First-principles data

| crystal | symmetry | case | method | remark | result |
|---|---|---|---|---|---|
| m-hafnium oxide | - | S atom occupying an O lattice site, O site with 3 Hf ligands, mean bond length 2.08 Å, net spin moment 0 μB when the charge is +2 and 1 μB when it is +1 | r2SCAN + one-dimensional multiphonon theory with HSE06 coupling | it has rearranged away from the named sites; one charge is never the lowest (negative U); the host also self-traps holes; such values missed their lab check badly, and real capture can be far faster | direct multiphonon-emission cross section for valence-band hole capture at room temperature, q = +1 3.7e-18 cm² |
| 4H-SiC | P63mc | interstitial Au, net spin 1 μB at charge 0 and 0 μB at charge -1, in a metastable form at charge 0 | r2SCAN + one-dimensional multiphonon theory with HSE06 coupling | one charge is never the lowest (negative U); from an extrapolated curve; other routes probably dominate; such values missed their lab check badly, and real capture can be far faster | direct multiphonon-emission cross section for valence-band hole capture at room temperature, q = -1 9.3e-24 cm² |
| β-silicon nitride | - | complex of a B atom occupying a Si lattice site and H at an interstitial site, total magnetic moment 1 μB for q = -1 and 0 μB for q = -2, metastable configuration at q = -1 | r2SCAN + one-dimensional multiphonon theory with HSE06 coupling | it has rearranged away from the named sites; one charge is never the lowest (negative U); the pair isn't bound at some charges; the carrier changes its orbital on the way; from an extrapolated curve; other routes probably dominate; such values missed their lab check badly, and real capture can be far faster | direct multiphonon-emission cross section for valence-band hole capture at room temperature, q = -2 1.5e-14 cm² |